At the DFT (r2SCAN) level, hexagonal titanium monoarsenide (P63/mmc, no. 194) (at 2.5 GPa) shows a density of states within about 0.2 eV of the Fermi energy of 0.441 states/eV per atom. According to DFT (PBEsol), orthorhombic ordered Mo0.4W0.6C (Amm2, no. 38) has a density of states within about 0.2 eV of the Fermi energy of 0.181 states/eV per atom, an arithmetic mean of the Voigt and Reuss shear moduli of 281.9 GPa, a VRH Young's modulus of 682.8 GPa, a ν_VRH of 0.211, a speed of sound (longitudinal, polycrystalline) of 7.686 km/s and a transverse elastic wave velocity in the polycrystal of 4.651 km/s.